DFT results

According to DFT (PBEsol), Li substituting for Zn (next to 6 Cu, 2 Pd and 4 Zn) in PdCu5Zn6 (C2/m) (1 in 18) has an average DOS within approximately ±0.4 eV of the Fermi level of 0.297 states/eV per atom.